Co2TiSnO6 (R3); GGA-PBEsol (remark: doubtful: it includes the strain energy of another functional's geometry); energy of mixing from CoTiO3 and CoSnO3 in the R-3 structure: 30.81 meV/atom